Crystal & Symmetry & System & Method & Result \\
\hline
In$_4$P$_3$Sb & R3m, rhombohedral & - & DFT (PBEsol) & lowest optical phonon frequency at Γ (imaginary shown as negative) 29.91 1/cm \\
Si7C & C2/m & +0.75% biaxial strain in the (001) plane & DFT (r2SCAN) & a 24.20 Å; unit-cell edge length b 3.674 Å; c-axis lattice parameter 6.344 Å; volumetric mass density 2.467 g/cm^3; mean distance to the closest neighbouring atom 2.148 Å; shortest C nearest-neighbour distance 1.959 Å \\
CdCoTe$_2$ & P-4m2, tetragonal & - & DFT (PBE) & mean atomic volume 30.4 Å3/atom \\
PdZnPb$_8$ & C222, orthorhombic & +2.4% (010) biaxial strain & DFT (PBEsol) & a 6.860 Å; unit-cell edge length b 11.81 Å; c-axis lattice parameter 6.880 Å; volumetric mass density 10.90 g/cm^3; mean distance to the closest neighbouring atom 2.900 Å; shortest Pb nearest-neighbour distance 2.865 Å \\